| Crystal | Space group | Case | Functional | Stiffness matrix element C33 [GPa] | Stiffness matrix element C44 [GPa] | Poisson's ratio (Hill) |
|---|---|---|---|---|---|---|
| trigonal HfS2 | No. 164 | at the lattice parameters of HfSe2 | PBE+D3(BJ) | 9.14 | 5.22 | 0.123 |
| rhombohedral Al2Se2Te | No. 166 | - | PBE+D3 | 40.29 | 11.37 | 0.256 |